DFT results

HSE predicts that a pair made of selenium substituting for phosphorus and an indium vacancy defect in cubic InP (F-43m) (charge -1, spin 1/2, about Cs symmetry, nucleus: P with 3 In at 2.51 to 2.53 Å, 4.02 Å from the atom with the most spin, mean of 2 alike) (remark: the isotropic part lacks core polarization) has an isotropic ³¹P hyperfine coupling constant of 57.0 MHz and a ³¹P anisotropic hyperfine coupling constant b (A∥ = a + 2b) of 6.59 MHz.